DFT results

Crystal, Case, Theory, Remark, "Log10 of the rate constant in cm³ molecule⁻¹ s⁻¹ (100 °C, high-pressure limit)", "Log10 of the rate constant in cm³ molecule⁻¹ s⁻¹ (200 °C, high-pressure limit)", "Log10 of the rate constant in cm³ molecule⁻¹ s⁻¹ (300 °C, high-pressure limit)", "Log10 of the rate constant in cm³ molecule⁻¹ s⁻¹ (400 °C, high-pressure limit)"
exchange reaction BCl3(g) + Al(CH3)3(g) → BCl2CH3(g) + Al(CH3)2Cl(g), -, transition-state theory with Eckart tunneling on PW6B95-D3(BJ)//ωB97X-D3(BJ), "not checked against measurements; overstated, as the saddle lies below the reactants", -15.1, -15.0, -14.8, -14.7
gas-phase protolysis MnCp2 + N2H4 → Mn(NH2NH)Cp + CpH, -, transition-state theory with Eckart tunneling on ωB97M-V//ωB97X-D3(BJ), this method missed its lab check on rates; a ground state's spin is unsure, -24.6, -22.3, -20.8, -19.7
gas-phase ligand exchange Ru(Me-amd)2(CO)2 + BH3 → RuH(Me-amd)(CO)2 + BH2N(C(CH3)(NCH3))(CH3), "Me-amd: N,N'-dimethylacetamidinate", transition-state theory with Eckart tunneling on ωB97M-V//ωB97X-D3(BJ), "not checked against measurements; in ωB97M-V at 300 °C it's limited by collisions, so only an upper bound; overstated, as the saddle lies below the reactants; the pair may be trapped as a complex", -9.2, -9.2, -9.2, -9.5
gas-phase silylation Rh(C2H4)2Cp + SiH4 → Rh(C2H4)2(SiH3) + CpH, -, transition-state theory with Eckart tunneling on PW6B95-D3(BJ)//ωB97X-D3(BJ), not checked against measurements; a lower saddle may exist, -32.7, -28.6, -25.9, -24.0
abstraction reaction SiH2I2 + CH3 → SiHI2 + CH4 in the gas phase, -, transition-state theory with Eckart tunneling on r2SCAN-D4//ωB97X-D3(BJ), -, -13.0, -12.9, -12.7, -12.6
homogeneous gas reaction SiH4 + SiH2 → Si2H6 (bond insertion), -, transition-state theory with Eckart tunneling on CCSD(T)//ωB97X-D3(BJ), "the same calculation in ωB97M-V missed its lab check on rates; part of the path wasn't followed, so the barrier may be higher; overstated, as the saddle lies below the reactants; may be far slower at low pressure", -9.4, -9.6, -9.9, -10.1
exchange reaction MoO2Br2(g) + SiCl4(g) → MoO2BrCl(g) + SiBrCl3(g), -, transition-state theory with Eckart tunneling on PW6B95-D3(BJ)//ωB97X-D3(BJ), not checked against measurements, -32.4, -28.7, -26.3, -24.6
the gas-phase ligand exchange Ga(CH3)3 + SiH3N(CH3)2 → Ga(N(CH3)2)(CH3)2 + SiH3CH3, -, transition-state theory with Eckart tunneling on r2SCAN-D4//ωB97X-D3(BJ), not checked against measurements, -23.1, -21.7, -20.6, -19.9
gas-phase reaction RuCp2 + SiH(NH2)3 → RuHCp + Si(NH2)3(cyclo[CHCHCHCHCH]), second reactant: a molecular model of a hydride on nitride; surface modeled: silicon nitride, transition-state theory with Eckart tunneling on PBE0-D3(BJ)//ωB97X-D3(BJ), "not checked against measurements; in ωB97M-V at 300 °C it's limited by the products' separation, so only an upper bound; another of the model's groups binds in the highest saddle, which may lie too low", -54.2, -44.1, -37.5, -32.9
gas-phase reaction TiI4 + HCOOH → Ti(HCOO)I3 + HI, -, transition-state theory with Eckart tunneling on ωB97M-V//ωB97X-D3(BJ), this method missed its lab check on rates, -17.8, -16.9, -16.3, -15.8
the gas-phase protolysis Pt(MeCp)(CH3)3 + HN(CH3)2 → Pt(N(CH3)2)(MeCp)(CH3)2 + CH4, -, transition-state theory with Eckart tunneling on ωB97M-V//ωB97X-D3(BJ), this method missed its lab check on rates, -41.6, -36.2, -32.6, -29.9
the gas-phase ligand exchange CuI + SiH2Cl2 → CuCl + SiH2ClI, -, transition-state theory with Eckart tunneling on ωB97M-V//ωB97X-D3(BJ), not checked against measurements, -17.8, -16.7, -16.2, -15.8
gas-phase protolysis Pt(acac)2 + HCl → Pt(acac)Cl + Hacac, "Hacac: acetylacetone (enol), acac: acetylacetonate", transition-state theory with Eckart tunneling on ωB97M-V//ωB97X-D3(BJ), this method missed its lab check on rates, -28.0, -24.8, -22.7, -21.2
the gas-phase oxidative addition Pt(PF3)3 + Si2H6 → Pt(SiH3)2(PF3)3, -, transition-state theory with Eckart tunneling on ωB97M-V//ωB97X-D3(BJ), this method missed its lab check on rates; may be far slower at low pressure, -16.8, -16.4, -16.0, -15.8
the gas-phase oxidative addition Ir(CH2CHCH2)(CO)2 + SiH2Cl2 → IrH(CH2CHCH2)(SiHCl2)(CO)2, -, transition-state theory with Eckart tunneling on ωB97M-V//ωB97X-D3(BJ), "this method missed its lab check on rates; overstated, as the saddle lies below the reactants; may be far slower at low pressure", -14.9, -15.0, -15.0, -15.0
the gas-phase ligand exchange Rh(acac)(cod) + SiH2Cl2 → Rh(cod)Cl + SiH2ClOC(CH3)(CHC(CH3)(O)), "acac: acetylacetonate, cod: 1,5-cyclooctadiene", transition-state theory with Eckart tunneling on r2SCAN-D4//ωB97X-D3(BJ), not checked against measurements, -23.6, -21.9, -20.8, -20.0